According to DFT (r2SCAN), the carbon-nitrogen pair (C_{i}–N_{i}) in diamond cubic elemental silicon (charge 0, Cs symmetry, local vibrational mode: the 6th highest of 6, mostly of atoms other than the defect's N and C) has a harmonic wavenumber of 536 cm-1, a harmonic wavenumber (¹⁵N in place of ¹⁴N at the defect's N) of 536 cm-1 and a harmonic wavenumber (¹³C in place of ¹²C at the defect's C) of 536 cm-1.